Computed values

Ge2SnC2 in C2/m, monoclinic by r2SCAN -> average volume per atom 15 A^3/atom